According to RPBE on rescaled rev-vdW-DF2 geometries, one Pd atom filling a single Mo vacancy 1.5 Å beneath the Si-terminated (110) facet of Mo3Si (Pd does not stay on-site when relaxed) (remark: the same calculation in rev-vdW-DF2 missed its lab check on pure metals) has a substitution energy (Pd taken from solid Pd, Mo returned to solid Mo) of 0.59 eV and a segregation energy (from the like site 4.1 Å deep, negative if this site is favored) of -0.68 eV.